Computed values

compound & symmetry & case & method & remark & result \\
\hline
(0001)-oriented β-Si3N4 with surface concentrations of 6.0 × 10¹⁴ NH2/cm² and 6.0 × 10¹⁴ NH/cm² & - & C atom (in C4H11NSi; bonded to H, N and C) of the adsorbed product of the step N-SiH2(NEt2)* + H → N-SiH2(NEtCHMe)* + H2 (earlier: SiH2(NEt2)2 binds at N-H and loses NEt2 as HNEt2), θ = 0.67 nm⁻² & HSE06 ΔSCF on r²SCAN+rVV10 geometries & its lab check passed, but had no case like this; the product may have lower forms; about the mean of a spin-split line & C 1s binding energy (referenced to the vacuum level of the adsorbate-free surface, calibrated to one measured line) 289.17 eV \\
titanium nitride (TiN) & Fm-3m, No. 225 & open step along [11-2] on the N-terminated (111) surface, unreconstructed, one layer high, from the vicinal (153) surface with terraces 4.5 Å wide, second lowest-energy edge termination in PBEsol at midway chemical potentials, whose least coordinated atom is N with 2 neighbours, stoichiometric & RPBE on rescaled PBEsol geometries & such dipoles came out smaller than the few measured ones & step-induced dipole moment μ per edge repeat (μ > 0 lowers the work function) 0.797 D \\
amorphous Al2O3 with 7.2 OH/nm² & - & inhibitor layer of butyl(dimethylamino)dimethylsilane (bound by SiMe2(nBu)(NMe2) + H* → SiC6H15* + C2H7N), 1.11 nm² supercell, coverage of 0.9 molecules/nm² & r²SCAN+rVV10 & one patch of a glass that a learned potential made; the slab has a lower form & A_vdW/A_surface, with A_vdW the area covered by the molecules' van der Waals spheres 0.42; largest opening diameter 6.3 angstrom; mean molecular height above the surface, measured to the topmost atom 3.9 angstrom \\
Pd adatom on Pd2Si(10-10) (Fe2P prototype, Pd/Si termination) & - & most stable bulk-truncated termination & PBEsol + transition-state theory with r²SCAN vibrations & the same calculation in r2SCAN missed its lab check on pure metals' adatoms; the vibrations may not be converged with the k-points; a lower path may exist; the crystal distorts easily, so it may depend on the cell; may be far off, as the crystal is nearly unstable & decimal logarithm of the defect diffusivity in cm²/s for surface migration across [001] at 300 °C -17.9; log10 of the surface mass-transport diffusivity δD (cm³/s) at 100 °C across [001], stoichiometric crystal -38.5; log10 of the surface mass-transport diffusivity δD (cm³/s) at 300 °C across [001], stoichiometric crystal -28.7; log10 of the surface mass-transport diffusivity δD (cm³/s) at 400 °C across [001], stoichiometric crystal -25.9 \\
Si (Fd-3m) with B on 1.56% of the Si sites (7.7×10²⁰ cm⁻³) & - & periodic array of neutral dopants, at the undoped r2SCAN lattice, no spin-orbit coupling & TASK on r²SCAN geometries & not checked against measurements & E_VBM − E_F (pristine host, rigid bands, equal hole concentration) 0.290 eV; Fermi-level density of states N(E_F) for the same number of holes in rigid host bands 4.2e+21 per eV per cm³ \\
clean Ru(0001) surface & - & O atom (in C6H5CoO; bonded to C, and to Ru of the surface) of reacted CoCp(CO)2 (split into C6H5CoO (on Ru) and CO (on Ru)), θ = 0.99 nm⁻² & RPBE ΔSCF on r²SCAN+rVV10 geometries & not checked against measurements; other products may be lower & core-level O 1s binding-energy shift (relative to O bonded to C in gaseous CoCp(CO)2, after adding the adsorbate-free surface's work function) -3.11 eV \\
elementary step *SiH3OC(CH3)(CHC(CH3)(O)) → *acac + *SiH3 over CoSi2(111) (Si-terminated) & - & acac: acetylacetonate & harmonic transition-state theory on optB88-vdW//rev-vdW-DF2 & the same calculation in rev-vdW-DF2 missed its lab check on barriers; a lower, chelated state may have been missed & 200 °C forward rate constant, log10(k/s⁻¹) 6.3; 300 °C forward rate constant, log10(k/s⁻¹) 7.7; 400 °C forward rate constant, log10(k/s⁻¹) 8.6 \\
the gas-phase dissociative electron attachment e⁻ + CrO2HEt → CrO2H⁻ + C2H5 & - & - & B2GP-PLYP-D3(BJ)//ωB97X-D3(BJ) & not checked against measurements; the double hybrid and the other functionals disagree & 0 K thermochemical threshold energy 0.73 eV \\
BN & F-43m & C on B's site next to interstitial H, in its lowest form at each charge & HSE06 & not checked against measurements & relaxation volume for q = +1, E_F at the VBM 4.2 Å^3; defect relaxation volume in charge state +1 at E_F = E_CBM 4.7 Å^3; linear strain dependence of the formation energy under in-plane biaxial tension on (001), defect charge +1, Fermi level pinned at the valence band edge -164 meV/%; dE_f/dε for uniaxial stress ∥ [110] (ε > 0 in tension, q = +1, E_F = E_VBM, min. over orientations) -183 meV/%; strain coefficient of the formation energy (tension positive) for uniaxial loading along [110] with free lateral relaxation, most positive over orientations, charge +1, Fermi level at E_V 18 meV/% \\
third transition state in the aqueous cleavage of the Si-O bond of Si(OH)3-OGe(OH)3 (a cluster model of SiGe's oxide) by HF with H3O⁺ & - & 3 further explicit waters, etchant at 1 mol/L, its parts already together, associative path; at this point: Si-O breaks & ωB97M-V/SMD//B3LYP-D4 & - & Wiberg bond index (WBI) for the Si-O bond to the departing group 0.19; central Si atomic charge (IAO) 1.98 e; leaving-oxygen IAO charge -0.83 e \\
O vacancy with added NH near the interface of amorphous HfO2 on amorphous In2O3 & - & a-In2O3 side of interface 1, d = 6.5 Å & r2SCAN & one site in one model; not checked against measurements & E_bind (>0 = bound) relative to free NH•, charge 0 before and after 4.83 eV \\
HCOOH adsorbed on bare Si(100), with buckled dimers (p(2×2)) & - & coverage 0.85 per nm², intact & r²SCAN+rVV10 & at best metastable, as a reacted form is lower in r2SCAN+rVV10 & net Bader charge of the adsorbate -1.40 e; adsorption-induced change in vacuum level, ΔE_vac 0.29 eV \\